Cs2Ga2P2O (C2/m) was studied in r2SCAN, where its average distance from P to its 3 nearest neighbors equals 2.432 angstrom.